Calculated properties

amorphous La80Mg12Sr8 oxynitride with 6% N | r2SCAN+rVV10 (remark: a learned potential made the glass; this method failed its lab check; its conductivities tend to be low) | Allen-Feldman thermal conductivity at 300 K: 0.711 W/(m K) | thermal diffusivity at 300 K: 0.346 mm²/s
amorphous arsenic-antimony-selenium (18 at.% As, 24 at.% Sb and 58 at.% Se) | r2SCAN+rVV10 (remark: a learned potential made the glass; this method failed its lab check; its conductivities tend to be low) | Allen-Feldman thermal conductivity at 300 K: 0.157 W/(m K) | thermal diffusivity at 300 K: 0.119 mm²/s
a-(La0.61Y0.39)2O3 | r2SCAN+rVV10 (remark: a learned potential made the glass; this method failed its lab check; its conductivities tend to be low) | Allen-Feldman thermal conductivity at 300 K: 0.738 W/(m K) | thermal diffusivity at 300 K: 0.349 mm²/s
a-Si25.8Y9.1O65.2 | r2SCAN+rVV10 (remark: a learned potential made the glass; this method failed its lab check; its conductivities tend to be low) | Allen-Feldman thermal conductivity at 300 K: 0.748 W/(m K) | thermal diffusivity at 300 K: 0.403 mm²/s
amorphous Si60H27N13 at 1.966 g/cm³ | r2SCAN+rVV10 (remark: a learned potential made the glass; this method failed its lab check; its conductivities tend to be low) | Allen-Feldman thermal conductivity at 300 K: 0.521 W/(m K) | thermal diffusivity at 300 K: 0.317 mm²/s
amorphous antimony-selenium (45 at.% Sb and 55 at.% Se) | r2SCAN+rVV10 (remark: a learned potential made the glass; this method failed its lab check; its conductivities tend to be low) | Allen-Feldman thermal conductivity at 300 K: 0.173 W/(m K) | thermal diffusivity at 300 K: 0.134 mm²/s
a-Si25.5La9.4O65.1 | r2SCAN+rVV10 (remark: a learned potential made the glass; this method failed its lab check; its conductivities tend to be low) | Allen-Feldman thermal conductivity at 300 K: 0.679 W/(m K) | thermal diffusivity at 300 K: 0.361 mm²/s
amorphous Zr/Si-doped Ta2O5 (10 cation % Zr and 8 cation % Si) | r2SCAN+rVV10 (remark: a learned potential made the glass; this method failed its lab check; its conductivities tend to be low) | Allen-Feldman thermal conductivity at 300 K: 0.645 W/(m K) | thermal diffusivity at 300 K: 0.300 mm²/s